formula	system	functional	remark	result
cubic diamond (carbon)	vacancy–Si defect pair (V_C–Si_C), charge 0, spin 1, about D3d symmetry, nucleus: C with 4 C at 1.54 to 1.56 Å, 1.54 Å from the atom with the most spin, mean of 6 alike	DD-PBE0 on HSE06 geometries	-	isotropic ¹³C hyperfine coupling a -3.62 MHz; axial ¹³C hyperfine coupling b (A∥ = a + 2b) 0.47 MHz; net spin on the atom (in its Voronoi cell) 0.000 electrons
4H-silicon carbide	P–C defect pair (P_Si–C_Si), 4H polytype, charge 0, spin 1/2, on the quasi-cubic site of Si and the quasi-cubic site of Si, about C1 symmetry, nucleus: C with 3 C at 1.56 to 1.57 Å, part of the defect and with the most spin	HSE	this charge is never the stable one	isotropic ¹³C hyperfine coupling a 127 MHz; axial ¹³C hyperfine coupling b (A∥ = a + 2b) 59.9 MHz; net spin on the atom (in its Voronoi cell) 0.563 electrons; net s spin on the atom (in its PAW sphere) 0.029 electrons; net p spin on the atom (in its PAW sphere) 0.327 electrons